Computed values

a Pca2_1 Hf$_{0.5}$Zr$_{0.5}$O$_{2}$ (100) slab in vacuum (6 cation layers) (polarization along c, alternating Hf and Zr planes, 1 O per 26 Å² cell on each surface replaced by 2 Cl each) was studied in r2SCAN+rVV10 (remark: the same calculation in HSE06 missed its lab check; the k-mesh can miss a band edge), where its bulk-referenced IP on the positive side of the polarization equals 9.01 eV and its bulk-based ionization potential (IP) of the negative polar face equals 9.32 eV.